DFT results

With r2SCAN meta-GGA, we obtain for a Ga atom (bonded to 4 O; 3.62 Å from the defect) at an O vacancy (charge 0; the missing O was bonded to 2 In and 1 Zn; nearest metals In at 1.8 Å, In at 1.8 Å, Zn at 2.9 Å, Zn at 3.4 Å and Ga at 3.6 Å) in amorphous-phase InGaZnO4 (remark: not checked against measurements; a learned potential made the glass; with the core hole its sign may differ) an initial-state Ga 1s binding-energy shift (relative to its element's mean in the defect-free film) of -0.05 eV and an initial-state Ga 1s binding-energy shift (relative to the same atom without the defect) of 0.03 eV.